Computed values

Compound & Symmetry & Case & Method & Result \\
\hline
Fe$_{2}$LaSrO$_{6}$ & R32, no. 155 & - & PBEsol & net magnetization 0.6 μB/atom \\
Al$_{2}$InP$_{3}$ & P3m1, no. 156 & (0001) biaxial strain, ε = -2.4% & PBEsol & volume 21 Å³ per atom \\